DFT results

[r2SCAN] CrPO5, Si_P center in a sheet, 1 in 4: net spin moment of the cell = 3 μB, largest spin moment on one atom = 0.705 μB
[r2SCAN+D3(BJ)] MgCd3STe3 in R3m, neutral Cd vacancy (next to 1 S and 3 Te), 32-atom cell (remark: doubtful): net spin moment of the cell = 0.243 μB, largest spin moment on one atom = 0.058 μB
[LDA] Mg2InSbN4 in Pmn21, Ag_Mg center, 1 in 16: net spin moment of the cell = 1 μB, largest spin moment on one atom = 0.251 μB
[N12] V2IrCoSi2 in Pm, Vac_V× center (site 4 of 8), 48-atom cell: net spin moment of the cell = 0.926 μB, largest spin moment on one atom = 0.311 μB
[r2SCAN] InAlS3 in P63/mmc, neutral In vacancy, 30-atom cell: net spin moment of the cell = 2.964 μB, largest spin moment on one atom = 0.340 μB
[HLE17] InSnVBr6 in P312, Cl_Br center, 1 in 18: net spin moment of the cell = 6 μB, largest spin moment on one atom = 2.556 μB
[vdW-DF-C09] wurtzite-derived Zn2PN3, Se_N center (next to 1 P), 1 in 18: net spin moment of the cell = 0.927 μB, largest spin moment on one atom = 0.346 μB
[r2SCAN] chalcopyrite AgInS2 in I-42d, Ta substituting for Ag, 1 in 10 (remark: doubtful: the moment doesn't fit the electron count, so bands are partly filled on this k-mesh): net spin moment of the cell = 1.259 μB, largest spin moment on one atom = 0.616 μB
[r2SCAN+rVV10] Mn2GeBr6 in C2/m, Te_Br center (next to 2 Ge and 1 Mn), 1 in 24: net spin moment of the cell = 39 μB, largest spin moment on one atom = 4.603 μB
[r2SCAN+rVV10] MnPdO4 in P21/c, V_O× center (next to 2 Mn and 1 Pd), 36-atom cell: net spin moment of the cell = 0.000 μB, largest spin moment on one atom = 2.967 μB
[DD-RSH-CAM] Rb2NaMnF6 in I4/mmm, Zn_Mn center, 1 in 4: net spin moment of the cell = 11 μB, largest spin moment on one atom = 3.565 μB
[r2SCAN] Ba3HfTi2O9 in Amm2, N_O center (next to 2 Ti), 5.56% N: net spin moment of the cell = 1.002 μB, largest spin moment on one atom = 0.549 μB